First-principles data

Within DFT-HSE06, Y4Co2NiGa (Pmm2) is found to have a density of states within about 0.4 eV of the Fermi level of 0.585 states/eV per atom.

Within DFT-PBEsol, In3Ga2P2As3 (Cm) is found to have a volume of 24.9 Å³ per atom.

Within r²SCAN+D3(BJ)-ATM, the (110) surface of NbRuCu (I4mm) (4.6 Å film) is found to have a density of states within about 0.2 eV of the Fermi level of 0.889 states/eV per atom.

Sb at the Te position (SbTe) (site 3 of 4) in Zn₃Hg₂SeTe₄ (Cm) (1 in every 12 substituted) was studied in PET-OMat-S (machine-learned potential), where its substitution energy equals 1.11 eV.

Within DFT-PBEsol, a neutral C antisite on the B site (CB) in Zr₆B₂CS₃ (P-1) (36-atom supercell) is found to have a density of states within about 0.4 eV of the Fermi level of 0.333 states/eV per atom.

Within vdW-DF, the (11-20) surface of ScAgSn (P-6m2) (4.7 Å film) is found to have a work function of 3.95 eV.

FeCsI₄ (P2₁/c) was studied in r²SCAN+rVV10 (remark: not the ground state), where its largest spin moment on one atom equals 3.718 μB.

Within DFT-PBEsol, the (001) surface of AuAg6Zn2 (C2/m) (9.5 Å film) is found to have a density of states within about 0.2 eV of the Fermi level of 0.273 states/eV per atom.